WNa$_2$OCl$_5$ [I4mm, no. 107]
functional: HSE06 hybrid DFT
theoretical E$_g$: 0.0 eV

CoAl7 [P2/m], on the lattice of AgAl7
functional: HSEsol+SOC
theoretical E$_g$: 0.0 eV

NiPd$_2$V [P4/mmm, no. 123]
functional: HSE06 hybrid DFT
theoretical E$_g$: 0.0 eV

In2SeS [Cm]
functional: HSE06+D3(BJ)
theoretical E$_g$: 1.9 eV

GaAuZr [F-43m, no. 216], uniaxial [001] strain of +1.5%
functional: WC
theoretical E$_g$: 0.5 eV

Cu$_3$SbS$_4$ [P-43m, no. 215]
functional: r2SCAN+rVV10
theoretical E$_g$: 0.0 eV
observed: Cu3SbS4 (famatinite, I-42m): band gap = 0.74 eV (298 K)

Si$_3$Ge$_2$Sn [I-4m2, no. 119], under an applied pressure of 3 GPa
functional: r2SCAN+rVV10
theoretical E$_g$: 0.3 eV

MoPt2-type Pt$_2$V, -0.75% equibiaxial strain in (010)
functional: HSEsol
theoretical E$_g$: 0.0 eV